First-principles data

Formula	Case	Functional	Remark	Result
(110) face of bare tungsten	ordered monolayer of the phosphonic acid C18H39O3P (R-PO(OH)2 → RPO3* + H2, R = octadecyl), 3.54 molecules per nm², 1 per cell	rev-vdW-DF2	not checked against measurements	reaction energy per molecule (from the uncoated surface and the gas, negative if favourable) -4.79 eV; reaction energy per area (from the uncoated surface and the gas, negative if favourable) -17.0 eV/nm²; work function of the uncoated surface 5.07 eV
bare (101) surface of anatase TiO<sub>2</sub>	ordered monolayer of the amine C12H27N (R-NH2 → RNH2*, R = dodecyl), 2.58 molecules per nm², 1 per cell	BEEF-vdW on rev-vdW-DF2 geometries	not checked against measurements	reaction energy per molecule (from the uncoated surface and the gas, negative if favourable) -1.74 eV
(111) face of bare gold	ordered monolayer of the thiol C18H38S (R-SH → RS* + ½ H2, R = octadecyl), 5.49 molecules per nm², 2 per cell	r2SCAN+rVV10 on rev-vdW-DF2 geometries	not checked against measurements; without the metal adatoms that real thiolates bind; without the herringbone reconstruction	reaction energy per molecule (from the uncoated surface and the gas, negative if favourable) -1.99 eV
bare (-111)-oriented monoclinic ZrO<sub>2</sub> surface	ordered monolayer of the phosphonic acid C8H19O3P (R-PO(OH)2 → RPO3H* + H*, R = octyl, H* on a surface anion), 4.51 molecules per nm², 2 per cell	rev-vdW-DF2	not checked against measurements; a proton has passed between the heads, so the equation gives their average form	reaction energy per molecule (from the uncoated surface and the gas, negative if favourable) -3.08 eV; reaction energy per area (from the uncoated surface and the gas, negative if favourable) -13.9 eV/nm²